DFT results

Q: What does BEEF-vdW on rescaled rev-vdW-DF2 geometries give for a layer of H adatoms on Ru(10-11) (10.6 × 10¹⁴ H atoms/cm²) (remark: the same calculation in rev-vdW-DF2 missed its lab check on pure metals)?
A: The mean adsorption energy per H atom (H taken from gaseous ½ H2, negative if exothermic) is -0.40 eV.

Q: What does rev-vdW-DF2 give for a layer of atomic H on the Al-terminated NiAl(100) surface (10.6 H atoms/nm²) (remark: this method missed its lab check on pure metals; the clean slab may be magnetic)?
A: The mean adsorption energy per H atom (H taken from gaseous ½ H2, negative if exothermic) is -0.30 eV.